DFT results

At the HSE06 on r2SCAN geometries level, an O atom (bonded to 2 In and 1 Ga; 3.19 Å from the defect) at interstitial H (charge -1; as H on metal; nearest metals In at 1.7 Å, In at 3.0 Å, Ga at 3.2 Å, In at 3.3 Å and Zn at 3.6 Å) in InGaZnO4 in a low-density amorphous state at 4.75 g/cm³ (remark: such values missed their lab check; a learned potential made the glass; usually not the lowest form at this charge) shows a NQCC C_Q for ¹⁷O of 6.45 MHz.